Compound; Case; Functional; Remark; Bader effective charge of germanium in the ground state [e]; Atoms-in-molecules (AIM) charge on Ge with the core vacancy present and its charge counted [e]
bare (100)-oriented germanium surface with asymmetric dimers in a primitive (2×2) pattern; "surface Ge atom (bonded to H and 3 Ge; 0.4 Å below the adsorbate-free surface's top heavy atom) beside reacted GeH4 (split into GeH3 (on Ge) and H (on Ge)), adsorption density 0.78 nm⁻²"; r2SCAN on r2SCAN+rVV10 geometries; other products may be lower; 0.24; -0.03